Simulation summary

DFT-r2SCAN gives an Sn atom inserted into amorphous SiOCN containing 11% H (charge +2 e, most stable site in each amorphous cell, cell-averaged) (remark: the glass is a bond-switching model) a Bader charge of Sn of 1.51 e and a net spin moment of 0.0 μB.

DFT-r2SCAN gives an extra Sn atom in amorphous TiO2 (charge +4, mean over cells) (remark: a learned potential made the glass) a Bader charge of Sn (at the transition state of migration) of 2.51 e, a net spin moment (at the transition state of migration) of 0.0 μB, a distance from Sn to its nearest atom (at the transition state of migration) of 1.95 Å and a strain energy of the glass (at the transition state of migration) of 7.69 eV.

DFT-r2SCAN predicts that the Zr<sub>Hf</sub>-Sn<sub>Hf</sub> complex in monoclinic hafnium dioxide (charge 0, atom: Sn with 7 O at 2.04 to 2.39 Å, part of the defect) has a Bader charge of Sn (ground state) of 2.56 e.